Computed values

crystal, system, method, remark, "log10 of the equilibrium fractional coverage of the molecular (non-dissociated) precursor state at 250 °C, ignoring its reactions"
bare W(110), "(cyclopentadienyl)tris(dimethylamido)hafnium adsorbed on a full inhibitor layer of bis(dimethylamino)dimethylsilane (bound by SiMe2(NMe2)2 → SiC4H12N* + C2H6N*; 1.3 per nm²), 1.48 nm² cell, gas at 10 Pa", transition-state theory on rev-vdW-DF2//r²SCAN+rVV10, not checked against measurements; with estimated vibrations, -10.2
amorphous Si3N4 with 4.3 NH2 and 4.3 NH per nm², "tricarbonyl(2,3-dimethylbutadiene)ruthenium adsorbed on a full inhibitor layer of acetic acid (bound by AcOH + NH2* → C2H3O2* + NH3; 4.3 per nm²), less one molecule per cell,, 1.16 nm² cell, gas at 10 Pa", transition-state theory on ωB97M-V//r²SCAN+rVV10, not checked against measurements; one patch of a glass that a learned potential made; the slab has a lower form; with estimated vibrations, -7.5